| Formula | Case | Method | Remark | Result |
|---|---|---|---|---|
| ferroelectric Pca2_1 Hf0.5Zr0.5O2(001) film sandwiched between Ti-terminated TiN(111) electrodes under short-circuit conditions | 8 cation planes thick, ordered alloy, rock-salt TiN strained to fit the film, abrupt single-domain model, polarization counted from cubic fluorite, with 1/6 O removed for each outermost cation at its top interface, at the bottom electrode | spin-polarized r²SCAN+rVV10 on geometries relaxed without spin | the same calculation in r2SCAN+rVV10 missed its lab check; a band edge is near the Fermi level in r2SCAN+rVV10, so carriers may spill into the film; electrons in the film probably pin an interface's barrier; includes any change in the interface's bonding | change in the electron barrier on polarization switching (pointing away from the electrode minus toward it) 0.39 eV |
| ferroelectric orthorhombic (Pca2_1) Hf0.5Zr0.5O2(111) sandwiched between short-circuited Rh(111) electrodes | 6 cation planes thick, ordered alloy, fcc Rh strained to fit the film, abrupt single-domain model, polarization counted from cubic fluorite, with 1/2 N added for each outermost cation at its top interface, at the top electrode | r²SCAN+rVV10 | this method missed its lab check; includes any change in the interface's bonding | change in the electron barrier on polarization switching (pointing away from the electrode minus toward it) 0.31 eV; effective screening length 0.045 Å |
| short-circuited ZrN(111)/wz-Ga0.67Sc0.33N(0001)/ZrN(111) heterostructure with each electrode terminated by its N plane | single-domain film of 8 cation layers, zigzag-chain ordering of the minority cation, abrupt interfaces, rocksalt ZrN coherently strained to the film | RPBE on r²SCAN+rVV10 geometries | the same calculation in r2SCAN+rVV10 missed its lab check; an electrode reconstructed; includes any change in the interface's bonding | change in the electron barrier on polarization switching (pointing away from the electrode minus toward it) 1.44 eV |
| w-Al0.67Sc0.33N(0001) capacitor (Pt(111) electrodes, shorted, V = 0) | 8 cation planes thick, ordered alloy with zigzag chains of the rarer cation, fcc Pt strained to fit the film, abrupt single-domain model, with W in place of the metal of the electrode's first plane at its top interface, at the top electrode | RPBE on r²SCAN+rVV10 geometries | the same calculation in r2SCAN+rVV10 missed its lab check; an electrode reconstructed; includes any change in the interface's bonding | change in the electron barrier on polarization switching (pointing away from the electrode minus toward it) -0.79 eV |
| ferroelectric Pca2_1 Hf0.5Zr0.5O2(001) film sandwiched between O-terminated RuO2(100) electrodes under short-circuit conditions | 8 cation planes thick, ordered alloy, rutile RuO2 strained to fit the film, abrupt single-domain model, polarization counted from cubic fluorite, with 1/2 O removed and 1/2 N added for each outermost cation at its top interface, at the top electrode | LDA on r²SCAN+rVV10 geometries | the same calculation in r2SCAN+rVV10 missed its lab check; an electrode reconstructed; sensitive to spin; includes any change in the interface's bonding | change in the electron barrier on polarization switching (pointing away from the electrode minus toward it) 0.87 eV |
| shorted capacitor of wurtzite Al0.67Sc0.33N (0001) on Ti-ended TiN(111) and under W(110) | 8 cation planes thick, ordered alloy with zigzag chains of the rarer cation, rock-salt TiN and bcc W strained to fit the film, abrupt single-domain model, at the bottom electrode | PBEsol on r²SCAN+rVV10 geometries | the same calculation in r2SCAN+rVV10 missed its lab check; the bottom electrode is strained by up to 5.6%; includes any change in the interface's bonding | change in the electron barrier on polarization switching (pointing away from the electrode minus toward it) -1.00 eV |